- Hg4AgO4F (#2): r2SCAN+rVV10 net magnetic moment μ 0.00 μB per atom